Simulation summary

* In12GeBi3 (P4/mmm): DFT (r2SCAN) nearest neighbours (In–Ge) 3.17 Å, nearest neighbours (In–In) 3.17 Å, nearest neighbours (In–Bi) 3.34 Å
* MgGaCrO4 (P4122): r2SCAN+U nearest neighbours (Mg–O) 1.97 Å, nearest neighbours (Ga–O) 1.99 Å, nearest neighbours (Cr–O) 2.00 Å
* Mo3Co3C (Fd-3m): DFT (r2SCAN) nearest neighbours (Mo–C) 2.11 Å, nearest neighbours (Co–Co) 2.37 Å
* YTeCl (Pmmn): r2SCAN+rVV10 nearest neighbours (Y–Cl) 2.66 Å, nearest neighbours (Y–Te) 3.04 Å
* Fe$_{14}$NiRh (Cmmm): DFT (r2SCAN) nearest neighbours (Fe–Fe) 2.45 Å, nearest neighbours (Fe–Ni) 2.50 Å, nearest neighbours (Fe–Rh) 2.50 Å
* orthorhombic erbium ferrite: r2SCAN+U nearest neighbours (Fe–O) 2.00 Å, nearest neighbours (Er–O) 2.20 Å
* Ba3As2S8 (P-3m1): r2SCAN+rVV10 nearest neighbours (As–S) 2.13 Å, nearest neighbours (Ba–S) 3.03 Å
* Sc$_{2}$InAl (I4/mmm): DFT (r2SCAN) nearest neighbours (Sc–Al) 3.07 Å, nearest neighbours (Sc–In) 3.07 Å
* Y4Ir3Au (P4/mmm): DFT (r2SCAN) nearest neighbours (Y–Ir) 2.94 Å, nearest neighbours (Y–Au) 3.11 Å
* Mg$_{8}$Zn$_{2}$Ga (C2/m): DFT (r2SCAN) nearest neighbours (Mg–Zn) 2.73 Å, nearest neighbours (Mg–Ga) 2.82 Å
* indium sesquitelluride (In$_{2}$Te$_{3}$) (P6$_{1}$): r2SCAN+rVV10 nearest neighbours (In–Te) 2.76 Å
* K$_{4}$VP$_{2}$S$_{9}$ (Pna2$_{1}$): r2SCAN+rVV10 nearest neighbours (P–S) 2.00 Å, nearest neighbours (V–S) 2.11 Å, nearest neighbours (K–S) 3.11 Å